According to HSEsol, Mg$_2$CdZn$_2$Se$_5$ [Imm2, #44] has a magnetic moment of 0.00 Bohr magnetons per atom.

According to SCAN, OsSi$_2$P$_4$ [Pc, #7] has a ΔH$_f$ of -0.39 eV per atom.